Calculated properties

Q: What does SCAN give for ordered GaP0.75As0.25 (Cm) (+3% uniaxial strain along [010], other dimensions held)?
A: The hole conductivity effective mass (directional harmonic mean) is 0.175 m₀.

Q: What does r²SCAN+D3(BJ) give for MgSnO2 (Imma)?
A: The hole conductivity effective mass (directional harmonic mean) is 0.496 m₀.

Task: estimate the GLLB-SC result for HfZrS2Se2 (P3m1).
Answer: hole conductivity effective mass (directional harmonic mean) 0.396 m₀

Task: estimate the PBEsol result for Zr3GeO8 (P-4m2).
Answer: hole conductivity effective mass (directional harmonic mean) 1.277 m₀

Task: estimate the PBEsol result for Hf2SiN4 (Imma).
Answer: hole conductivity effective mass (directional harmonic mean) 0.576 m₀

Q: What does r²SCAN+rVV10 give for Y2TiSiO7 (Cm) (remark: doubtful)?
A: The hole conductivity effective mass (directional harmonic mean) is 3.430 m₀.

Task: estimate the PBEsol result for Si5GeN8 (Pm) (-1.2% uniaxial strain along [010]).
Answer: hole conductivity effective mass (directional harmonic mean) 1.150 m₀, E_strain 2.377 meV/atom and σ_uniaxial (tensile > 0) -5.797 GPa

Task: estimate the PBEsol result for HfSiO4 (P63mc) (remark: doubtful).
Answer: hole conductivity effective mass (directional harmonic mean) 2.164 m₀

Task: estimate the GLLB-SC result for YScInN3 (C2/m) (at 12 GPa).
Answer: hole conductivity effective mass (directional harmonic mean) 0.643 m₀

Q: What does PBEsol give for C (Ia-3) (+2.4% biaxial strain in the (110) plane)?
A: The hole conductivity effective mass (directional harmonic mean) is 0.497 m₀, the E_strain is 21.41 meV/atom and the mean in-plane stress σ∥ (positive = tensile) is 24.89 GPa.
As measured, C (diamond, Fd-3m) has a hole mass of 1.1 m_e (single crystal, effective mass from Hall data, natural p-type, Hall measurements).

Task: estimate the LDA result for SiO2 (P6222) (-2.4% biaxial strain in the (0001) plane).
Answer: hole conductivity effective mass (directional harmonic mean) 2.165 m₀

Task: estimate the r2SCAN result for ordered Si2.75Ge0.25N4 (P1) (remark: doubtful).
Answer: hole conductivity effective mass (directional harmonic mean) 1.396 m₀

Task: estimate the PBE result for ordered Na0.25Li0.75H (Pmmm).
Answer: hole conductivity effective mass (directional harmonic mean) 0.673 m₀, Voigt–Reuss–Hill shear modulus 31.56 GPa, polycrystalline Young's modulus (Hill) 71.12 GPa, isotropic Poisson ratio (VRH) 0.127 and aggregate compressional wave velocity VP 8.460 km/s

Task: estimate the PBE+D3(BJ) result for ordered W0.5Mo0.5S2 (R3m).
Answer: hole conductivity effective mass (directional harmonic mean) 0.653 m₀

Q: What does r2SCAN give for ordered Sn0.2Si0.8C (P3m1) (+1.5% biaxial strain in the (0001) plane, other dimensions held)?
A: The hole conductivity effective mass (directional harmonic mean) is 0.587 m₀.

Task: estimate the LDA result for CaCO3 (Pnma) (-1.6% biaxial strain in the (001) plane).
Answer: hole conductivity effective mass (directional harmonic mean) 2.542 m₀

Task: estimate the PBEsol result for KCa4AsO3 (P-6m2) (-3% biaxial strain in the (10-10) plane).
Answer: hole conductivity effective mass (directional harmonic mean) 2.129 m₀

Q: What does r2SCAN give for Al5P4As (I-4)?
A: The hole conductivity effective mass (directional harmonic mean) is 0.348 m₀.

Q: What does LDA give for ordered Mg0.25Zn0.75S0.25Se0.75 (Pm) (-1% biaxial strain in the (001) plane)?
A: The hole conductivity effective mass (directional harmonic mean) is 0.302 m₀, the E_strain is 1.133 meV/atom and the mean in-plane stress σ∥ (positive = tensile) is -0.768 GPa.

Q: What does PBE give for CdLaYO4 (I4mm)?
A: The hole conductivity effective mass (directional harmonic mean) is 1.183 m₀.

Task: estimate the PBEsol result for Li2TaNbO6 (C2) (-0.5% uniaxial strain along [001]) (remark: doubtful).
Answer: hole conductivity effective mass (directional harmonic mean) 1.415 m₀

Task: estimate the GLLB-SC result for ordered Zn0.875Hg0.125S (P3m1).
Answer: hole conductivity effective mass (directional harmonic mean) 0.459 m₀

Task: estimate the RPBE result for brookite TiO2 (Pbca) (-0.5% biaxial strain in the (001) plane).
Answer: hole conductivity effective mass (directional harmonic mean) 1.482 m₀
When unstrained TiO2 (anatase, I41/amd) is measured, the hole mass is 0.8 m_e.

Q: What does RPBE give for K2OsH5Br (I4mm) (remark: not the ground state)?
A: The hole conductivity effective mass (directional harmonic mean) is 1.495 m₀ and the largest atomic spin magnetic moment is 1.103 μB.

Q: What does LAK give for Li3BiSe3 (R3c) (remark: doubtful)?
A: The hole conductivity effective mass (directional harmonic mean) is 0.979 m₀.

Task: estimate the GFN1-xTB (tight binding) result for PbSi4C5 (R3m) (-1.2% biaxial strain in the (0001) plane).
Answer: hole conductivity effective mass (directional harmonic mean) 1.511 m₀, E_strain 4.924 meV/atom and mean in-plane stress σ∥ (positive = tensile) -5.436 GPa

Q: What does r2SCAN give for KMgBiH6 (P3m1)?
A: The hole conductivity effective mass (directional harmonic mean) is 1.107 m₀.

Task: estimate the PBE+D3(BJ) result for BaO (P4/nmm) (on the lattice of PbO) (remark: doubtful).
Answer: hole conductivity effective mass (directional harmonic mean) 1.510 m₀

Q: What does PBEsol give for cotunnite-type PbF2 (+3.6% biaxial strain in the (001) plane, other dimensions held)?
A: The hole conductivity effective mass (directional harmonic mean) is 2.104 m₀, the E_strain is 10.81 meV/atom and the mean in-plane stress σ∥ (positive = tensile) is 3.427 GPa.

Q: What does LDA give for GeTi2O6 (C2)?
A: The hole conductivity effective mass (directional harmonic mean) is 2.271 m₀.

Q: What does PBEsol give for ordered Mg0.5Zn0.5HfO3 (R3) (-0.8% biaxial strain in the (0001) plane) (remark: doubtful)?
A: The hole conductivity effective mass (directional harmonic mean) is 2.115 m₀.

Task: estimate the r²SCAN+D3(BJ) result for Sb2Se3 (Pnma).
Answer: hole conductivity effective mass (directional harmonic mean) 0.419 m₀